DFT results

Cl1 Dy1 Mo1 O4 (C2/m, No. 12)
functional: DFT-r2SCAN
average Dy Bader charge: 2.27 e
average Mo Bader charge: 2.77 e
average O Bader charge: -1.08 e
average Cl Bader charge: -0.74 e

Al1 Ir1 Zr2 (P2_1/m, No. 11)
functional: DFT-r2SCAN
average Zr Bader charge: 1.45 e
average Ir Bader charge: -3.02 e
average Al Bader charge: 0.12 e

ordered Ba0.8Ca0.2ZrO3 (I-42m, No. 121)
functional: DFT-r2SCAN
average Ba Bader charge: 1.57 e
average Ca Bader charge: 1.65 e
average Zr Bader charge: 2.64 e
average O Bader charge: -1.41 e

Nb6 Os1 Pt1 (Pm-3, No. 200)
functional: DFT-r2SCAN
average Nb Bader charge: 0.73 e
average Os Bader charge: -2.20 e
average Pt Bader charge: -2.15 e